Simulation summary

Formula  Space group  Theory  Polycrystalline transverse sound velocity [km/s]  Debye temperature derived from elastic moduli [K]
Al₄PAs₂Sb  R3m  PBEsol  3.218  370.9
CSi₇  Amm2  r2SCAN  5.525  701.4
Si₂SO₃  C2  r2SCAN  3.738  478.1
Gd2Co2Si3Ge3  C2  MACE-MPA-0 (machine-learned potential)  2.954  381.9
LuTaN₂O  Pmc2₁  PBEsol  2.950  424.1
PbMg4TeS2Se2  Cm  PET-OMAD-S (machine-learned potential)  2.475  291.9
Li₉Bi₂Sb  Immm  PBEsol  2.303  288.8
Hf₆CuAg₅  Cmm2  PET-MAD-S 1.6 (machine-learned potential)  2.006  251.0
Sc₂Mn₃RuSi₄  C222  MACE-MPA-0 (machine-learned potential)  3.536  474.4
Ba6NaCd2In3  Immm  PET-MAD-S 1.6 (machine-learned potential)  1.623  158.0
InPO₂S₂  P1  PBEsol  1.822  218.5
SrCa₂Cd₃O₆  C2/m  PBEsol  3.064  425.7